cubic diamond (carbon), H diffusing interstitially, path: the lowest for long-range travel, charge -1 by PBEsol → barrier height for migration 2.22 eV
4H-SiC [P63mc], B migration by the vacancy mechanism, path: the lowest for long-range travel within one plane, on C's site, paired with a vacancy of C, charge +1 by PBEsol (remark: not checked against measurements) → barrier height for migration 4.89 eV